First-principles data

1. a single W adatom on W(110) with Pd in a quarter of its top layer: transition-state theory on r2SCAN+rVV10 (remark: not checked against measurements; the added element's arrangement is assumed) site-to-site jump frequency per path along the easiest direction at 25 °C 8.3e-13 s⁻¹, site-to-site jump frequency per path along the easiest direction at 100 °C 6.5e-08 s⁻¹, site-to-site jump frequency per path along the easiest direction at 250 °C 0.025 s⁻¹, site-to-site jump frequency per path along the easiest direction at 400 °C 31 s⁻¹